| Compound | System | Functional | Remark | Transition level above valence band of amorphous In2O3 (+2/+1) [eV] |
|---|---|---|---|---|
| interstitial oxygen near the interface between amorphous HfO2 and the underlying amorphous In2O3 | 2.4 Å inside amorphous HfO2 from interface 1, 1×Hf + 2×O bonding in charge state +2, 2×Hf + 2×In in charge state -2 | TASK | one site in one model; one charge is only metastable; the glass itself may hold the carrier; the defect moves or rebonds away from this site; its depth differs with its charge; the same calculation in HSE06 missed its lab check | -0.46 |